SrCaH4 (space group P4/nmm), 2 + 2 superlattice | PBEsol | ρ 2.515 g cm⁻³ | ⟨dNN⟩ 2.403 Å | lattice constant a 3.940 Å | c 11.21 Å | mean nearest-neighbour (NN) distance of calcium for a coordination number of 8 2.373 Å | mean nearest-neighbour (NN) distance of strontium for a coordination number of 8 2.463 Å